Calculated properties

Compound	Case	Functional	Remark	Result
monoclinic (P21/c) ZrO2 with Ge on 12.5% of the cation sites, with the dopants clustered on neighbouring sites	stress-free, Zr28Ge4O64 cell	r2SCAN+rVV10	the monoclinic phase is strongly distorted	effective coordination number of Ge 5.6; mean bond length of Ge 1.921 Å; effective coordination number of Zr 6.4; mean bond length of Zr 2.127 Å; effective coordination number of O 3.2; mean bond length of O 2.096 Å
polar orthorhombic (Pca21) Hf0.5Zr0.5O2 with Ge on 6.25% of the cation sites	film orientation (001), -2% biaxial strain, Hf15Zr15Ge2O64 simulation cell, one quasi-random structure	r2SCAN+rVV10	-	effective coordination number of Ge 5.7; mean bond length of Ge 1.921 Å; effective coordination number of Hf 6.7; mean bond length of Hf 2.111 Å; effective coordination number of Zr 6.7; mean bond length of Zr 2.127 Å
tetragonal (P42/nmc) Hf0.5Zr0.5O2 with Ge on 3.12% of the cation sites	stress-free, one quasi-random Zr16Hf15GeO64 cell	r2SCAN+rVV10	-	effective coordination number of Ge 4.0; mean bond length of Ge 1.793 Å; effective coordination number of Hf 6.5; mean bond length of Hf 2.135 Å; effective coordination number of Zr 6.7; mean bond length of Zr 2.152 Å
monoclinic ZrO2 (P21/c) alloyed with Ge at 6.25% of the metal sites	εxx = εyy = -3% referred to the polar phase's (001) plane, this phase's own lowest-energy orientation, one SQS realization, Zr30Ge2O64	r2SCAN+rVV10	-	effective coordination number of Ge 5.7; mean bond length of Ge 1.911 Å; effective coordination number of Zr 6.4; mean bond length of Zr 2.112 Å; effective coordination number of O 3.2; mean bond length of O 2.096 Å
polar orthorhombic (space group No. 29) ZrO2 with Ge on 3.12% of cation sites and uncompensated V_O on 1.56% of the O sublattice	no applied stress, one SQS realization with cell contents Zr31GeO63	r2SCAN+rVV10	-	effective coordination number of Ge 3.4; mean bond length of Ge 2.015 Å; effective coordination number of Zr 6.7; mean bond length of Zr 2.143 Å; effective coordination number of O 3.4; mean bond length of O 2.139 Å